Computed values

Calculations on an O atom (bonded to 1 In and 2 Ga; 3.48 Å from the defect) at interstitial H (charge -1; as a hydroxyl; nearest metals Zn at 2.4 Å, Ga at 2.5 Å, Ga at 2.7 Å, Zn at 2.9 Å and Zn at 2.9 Å) in InGaZnO4 in the amorphous state with r2SCAN meta-GGA (remark: such values missed their lab check; a learned potential made the glass; it may ionize in a larger cell; metals trap two of the electrons, and in HSE06 such forms are almost never as stable as charge +1) yield a ¹⁷O quadrupole coupling C_Q (eQV_zz/h) of 5.07 MHz and a quadrupolar asymmetry parameter ηQ of 0.38.